Simulation summary

We ran ωB97X-D3(BJ) on the gas-phase protonolysis TS for ZrCl2I2 + HI → ZrClI3 + HCl (S = 0 pathway) and found that its length of the breaking Zr–Cl bond is 2.53 Å, its Mayer bond order of the breaking Zr–Cl bond is 0.67, its length of the breaking H–I bond is 1.84 Å, its Mayer bond order of the breaking H–I bond is 0.52, its d(Zr–I) of the forming bond is 2.94 Å and its Zr–I Mayer bond order (forming bond) is 0.62.